r2SCAN gives NH4GaF4 (ammonium tetrafluorogallate) (space group I-4c2) a volume of 8.7 Å³/atom.

a calculation of effective masses (r2SCAN on HSE06's structure, without spin-orbit coupling) predicts that LiNbO3-type ZnSnO3 (space group R3c) has a mean hole mass of 3.38 mₑ, a density-of-states mass of the electrons of 0.23 mₑ, an electron mass in the lightest direction of 0.23 mₑ, an electron mass in the heaviest direction of 0.23 mₑ, an electrons' distance to the next band at their edge of 4.55 eV and a density-of-states mass of the holes of 7.35 mₑ.